Computed values

Q: What does a mean-field microkinetic model on RPBE//rev-vdW-DF2 (worse than guessing on published processes) give for thermal rhodium ALD on Rh(111) (pulse sequence: CpRh(CH2=CHCH=CH2) → NH3 → H2) (doses: 10 Pa for 2 s then 100 Pa for 10 s then 100 Pa for 10 s, with 5 s purges) (remark: this model missed its lab check; the precursor already loosens a ligand as it lands; the model has no sink for the precursor's carbon, so any that stays limits growth; no growth of Rh, with solid C favoured; that may be false, as this functional puts deposition too far uphill; a gap in growth may be false, as a full layer can jam in the model)?
A: The net Rh loading per cycle at T = 200 °C is 0.00 atoms/nm².

Q: What does a mean-field microkinetic model on RPBE//rev-vdW-DF2 (worse than guessing on published processes) give for plasma-free, thermal ALD of MnP-type RhSi on its own Si-terminated (011) face (indexed with b < a < c), dosing [RhCl(CO)2]2 before SiH2I2 (doses: 10 Pa for 2 s then 100 Pa for 10 s, with 5 s purges) (remark: this model missed its lab check; growth from the precursor alone may be false; the model has no sink for the precursor's carbon, so any that stays limits growth; saturation is unsure, as dense layers rebuild the surface; no growth of RhSi; that may be false, as this functional puts deposition too far uphill; not yet steady)?
A: The net Rh loading per cycle at T = 100 °C is 0.011 atoms/nm², the net Si loading per cycle at T = 100 °C is 0.00 atoms/nm², the net Rh loading per cycle at T = 200 °C is 0.017 atoms/nm² and the net Si loading per cycle at T = 200 °C is 0.0083 atoms/nm².